Calculated properties

Within DFT (PBEsol), the anti-NiAs-type NNb (101̄0) surface (5.1-Å-thick slab) is found to have a surface energy of 2.5 J/m2. The (101) surface of PtPb4 (P4/nbm) (4.4 Å film) was studied in r2SCAN+SOC, where its work function equals 3.9 eV.